{"formula": "RuO₂(110) on a MgSe(100) substrate", "xc": "r²SCAN+rVV10", "remark": "this method failed a lab check: work of separation", "ideal work of separation (W_sep) [J m-2]": 1.00}
{"formula": "HgCdTe₂(001) [zincblende (100)]/monoclinic Al₂O₃(100) stack", "xc": "r²SCAN+rVV10 with HSE06 band edges", "E_v(HgCdTe₂) - E_v(Al₂O₃) [eV]": 3.22, "E_c(HgCdTe₂) - E_c(Al₂O₃) [eV]": -2.98}
{"formula": "Ir(001) on SnO2(100) (rutile structure)", "xc": "r²SCAN+rVV10", "interface distance d_int [angstrom]": 1.58}
{"formula": "1L phosphorene/PdBi₂", "xc": "r²SCAN+rVV10", "rigid work of separation [J m-2]": 0.430, "vertical distance between the monolayer and the surface [angstrom]": 3.398, "contact work function [eV]": 3.826, "vacuum level shift on adding the 2D layer [eV]": 0.546}
{"formula": "LaCuOSe(102) on a SrTiO₃(100) substrate", "xc": "r²SCAN+rVV10", "ideal work of separation (W_sep) [J m-2]": 1.42, "closest atomic contact across the interface [angstrom]": 1.95, "interface dipole potential [eV]": -0.46}
{"formula": "Ge/In0.25Ga0.75As0.625P0.375 on Ge(110)", "xc": "HSE06 with spin–orbit coupling", "E_v(Ge) - E_v(In₀.₂₅Ga₀.₇₅As₀.₆₂₅P₀.₃₇₅) [eV]": 0.661, "calculated energy gap of Ge [eV]": 0.716, "calculated energy gap of In₀.₂₅Ga₀.₇₅As₀.₆₂₅P₀.₃₇₅ [eV]": 1.401}
{"formula": "Mo(110)–B₂O₃(011̄1) interface", "xc": "r²SCAN+rVV10", "remark": "this method failed a lab check: a work of adhesion's change between two substrates", "separation work [J m-2]": 0.76, "W_adh (upper limit 2 × metal surface energy) [J m-2]": 0.76, "equilibrium contact angle [deg]": 141}
{"formula": "WSe2 on Mo0.25W0.75Se2", "xc": "r²SCAN+rVV10", "interlayer binding energy [meV/Å²]": 17.48, "vertical distance between the layers [angstrom]": 3.55, "interface dipole energy [eV]": -0.022}
{"formula": "ZnO(101̄0) on an OsAl₂(001) substrate", "xc": "r²SCAN+rVV10", "ideal work of separation (W_sep) [J m-2]": 2.42, "closest atomic contact across the interface [angstrom]": 1.82, "interface dipole potential [eV]": 1.22}
{"formula": "Al₂O₃ covered by Co₃Zr", "xc": "r²SCAN with HSE06 band edges", "remark": "a learned potential made the glass; doubtful", "p-type Schottky barrier height [eV]": 4.476}
{"formula": "Ta(110)–Ni₂Si(100) interface", "xc": "r²SCAN+rVV10", "remark": "this method failed its lab check", "separation work [J m-2]": 4.49, "W_adh (upper limit 2 × metal surface energy) [J m-2]": 4.49, "equilibrium contact angle [deg]": 55}
{"formula": "GaAs(110) on a Li₃NbO₄(110) substrate", "xc": "r²SCAN+rVV10", "ideal work of separation (W_sep) [J m-2]": 0.58, "closest atomic contact across the interface [angstrom]": 1.99, "interface dipole potential [eV]": 1.27}